Simulation summary

| Crystal | Case | Functional | Remark | Smallest-magnitude principal component of A(²⁷Al) [MHz] | Intermediate-magnitude principal value of the ²⁷Al hyperfine tensor [MHz] | Aluminum-27 A-tensor principal value with the largest magnitude [MHz] |
|---|---|---|---|---|---|---|
| aluminum nitride | Sc(Al)-Ti(Al), charge -1, spin 1, about Cs symmetry, nucleus: Al with 4 N at 1.85 to 1.92 Å, 3.27 Å from the atom with the most spin, mean of 2 alike | HSE06 hybrid DFT | the isotropic part lacks core polarization | 2.25 | 2.65 | 3.46 |